Simulation summary

Within r²SCAN+rVV10//rev-vdW-DF2, Si2H6* → SiH3SiH2* + H* on Ir(211) at an hfac precoverage of 1.6 nm⁻² (1.82 nm² cell, hfac: hexafluoroacetylacetonate) (remark: not checked against measurements; it may split as it lands; a bond is so stretched that an adsorbate may be little more than its pieces) is found to have a ΔEr (each adsorbed species calculated separately) of -3.01 eV. an O vacancy near the interface of amorphous HfO2 on monolayer WSe2 (2.5 Å into the amorphous HfO2 from interface 1, at a site bonded to 3 Hf) was studied in r²SCAN+rVV10 (remark: one site in one model; a metastable level in HSE06; the same calculation in HSE06 missed its lab check), where its energy separation from the monolayer WSe2 VBM up to the (+1/0) transition level equals 1.34 eV. Within rev-vdW-DF2, Al(C2H5)2F adsorbed on Al/Ru-terminated RuAl(110) (remark: this method missed its lab check on binding energies) is found to have a harmonic ΔG_ads at 200 °C, 10 Pa of -0.59 eV, a harmonic ΔG_ads at 300 °C, 10 Pa of -0.29 eV and a harmonic ΔG_ads at 400 °C, 10 Pa of 0.01 eV. CF4 adsorbed on the clean AlN(10-10) surface (molecularly adsorbed at 1.08 per nm²) was studied in HSE06-D3//r²SCAN+rVV10 (remark: not checked against measurements), where its binding energy to the surface (negative if bound) equals -0.28 eV. The reaction N-SiH(NH2)(NMe2)* + NH3 → N-SiH(NH2)2* + HNMe2 (co-reactant's ligand exchange; following N-H* + SiH(NMe2)3 → N-SiH(NMe2)2* + HNMe2 and then N-SiH(NMe2)2* + NH3 → N-SiH(NH2)(NMe2)* + HNMe2; the grafted Si is bonded to one NH of the surface) on β-Si3N4(0001) with 6.0 NH2 and 6.0 NH per nm² (1.50 nm² cell) was studied in HSE06-D3(BJ)//r²SCAN+rVV10 with a CCSD(T) cluster correction (remark: not checked against measurements), where its adsorption energy prior to reaction (negative values indicate binding) equals -0.34 eV, its net energy change from isolated reactants to isolated products equals 0.17 eV, its relative energy of the adsorbed product state before desorption (separated reactants = 0) equals -0.21 eV and its ΔE_des (gaseous product) equals 0.37 eV. gaseous Cr(C2H4)(CO)5 (name: pentacarbonyl(ethylene)chromium) was studied in B2GP-PLYP-D3(BJ)//ωB97X-D3(BJ) (remark: not checked against measurements; the double hybrid and the other functionals disagree), where its vertical ionisation energy (VIE) equals 8.74 eV and its adiabatic ionisation energy equals 8.68 eV. freestanding 1T-ZrSe2 monolayer with one In adatom was studied in hybrid DFT (HSE06) (remark: depends on the cell's size; not checked against measurements), where its binding energy of the free neutral atom to the sheet (positive if bound) equals 2.10 eV. An O atom (bonded to 2 In and 2 Zn; 3.44 Å from the defect) at an O vacancy (charge +2; the missing O was bonded to 2 In and 1 Ga; nearest metals In at 2.3 Å, In at 2.3 Å, Ga at 3.2 Å, Ga at 3.3 Å and Ga at 3.3 Å) in non-crystalline In–Ga–Zn oxide with [In]:[Ga]:[Zn] = 1:1:2 was studied in DFT (r2SCAN) (remark: not checked against measurements; a learned potential made the glass; includes a lasting rearrangement of the glass; without the cell's charged background, about 0.2 eV higher per unit of positive charge; with the core hole its sign may differ), where its initial-state oxygen 1s core-electron binding energy minus its mean value in the film without defects equals -0.07 eV and its initial-state ΔBE(O 1s) vs. the same atom without the defect equals 0.11 eV. NbI5 on Si-terminated NbSi2(10-12) with 13.7 preadsorbed Si atoms per nm² (cell cross-section 1.53 nm^2) was studied in RPBE//rev-vdW-DF2 (remark: the same calculation in rev-vdW-DF2 missed its lab check on clean surfaces; the surface itself rearranges; the layer has a lower arrangement that the search missed), where its ΔE_ads (negative for stable adsorption) equals -0.82 eV. the metathesis reaction Ta(CH3)3Cl2 + GeH4 → TaH(CH3)2Cl2 + GeH3CH3 in the gas phase was studied in PBE0-D3(BJ)//ωB97X-D3(BJ) (remark: not checked against measurements), where its enthalpy of reaction at 298 K equals 9.0 kJ mol⁻¹. Hf on Mo's site in a stack of monoclinic HfO2(010) between Mo(110) electrodes with 5.6 more O per nm² (in the electrode's outer plane at interface 1, at a site bonded to 9 Mo + 2 O, 9.4×10¹³ per cm²) was studied in DFT-PBEsol (remark: one site in one model; not checked against measurements), where its formation energy at the electrode's Fermi level (against hcp Hf and bcc Mo) equals -1.87 eV. Within HSE06 ΔSCF on r²SCAN geometries, an O atom (neighbours Ga at 1.84 Å (which has 4 O), Ga at 1.88 Å (4 O), In at 2.15 Å (4 O); 3.6 Å from the defect) at an O vacancy holding one H (charge -1; as H on metal; the missing O was bonded to 1 In and 2 Ga; nearest metals Ga at 1.4 Å, Ga at 1.6 Å, In at 2.4 Å, Ga at 2.8 Å and Ga at 3.4 Å) in amorphous In-Ga oxide (In:Ga = 1:5) (remark: not checked against measurements; a learned potential made the glass; metals trap two of the electrons, and in HSE06 such forms are almost never as stable as charge +1; without the cell's charged background, about 0.2 eV higher per unit of positive charge) is found to have an O 1s XPS binding energy shift vs. the mean over O atoms in the defect-free film of 0.15 eV.